First-principles data

| compound | space group | system | method | remark | result |
|---|---|---|---|---|---|
| (111)-oriented ullmannite-type IrSbS surface | - | terminated by 3 S over Sb, from the bulk band edges | hybrid DFT (HSE06) | - | ionization energy 6.55 eV |
| zinc-blende SiGe | F-43m | B on Ge's site next to a vacancy of Si, an ordered alloy | DFT (r2SCAN) | - | transition level above valence band (+1/0) -0.02 eV; transition level above valence band (0/-1) 0.25 eV; transition level above valence band (-1/-2) 0.66 eV |
| (001)-oriented Na2Pr4O2Cl9 surface | P21/m, No. 11 | terminated by Cl over 2 Na | DFT (r2SCAN) | 4f levels left out | tensile surface stress averaged over directions 0.0 N/m |
| Ti2Te3 | R-3, No. 148 | - | r2SCAN+rVV10 | - | states at Fermi level with spin-orbit coupling 0.50 per eV per atom |
| Cs2Pt(NO3)5 | P3221, No. 154 | - | DFT (r2SCAN) | - | energy above hull 2 meV/atom; cohesive energy 3.82 eV/atom; density 3.48 g/cm³; formation energy with spin-orbit coupling -0.617 eV/atom |
| (021)-oriented BaRh2Si9 surface | C2/c, No. 15 | terminated by Si over BaRh, from the bulk band edges | DFT (r2SCAN) | - | electron affinity 3.83 eV |
| Ge0.927C0.073 | Fd-3m, No. 227 | random mixed crystal | hybrid DFT (HSE06) | - | computed band gap with spin-orbit coupling 0.10 eV |
| Y2C electride | - | dilute N atom occupying a C lattice site | r2SCAN+rVV10 | - | heat of solution at saturation 0.14 eV; change of volume -5.9 Å³ per solute atom |